First-principles data

[DFT (r2SCAN)] MgS₃Se₃Zn₅ (P3m1), +1.2% equibiaxial strain in (0001): calculated smallest direct gap = 2.215 eV